First-principles data

Compound, Case, Functional, V/N [Å³/atom]
1T-silicon ditelluride, -2.4% uniaxial strain along [1-100], HSE06+D3(BJ), 25.2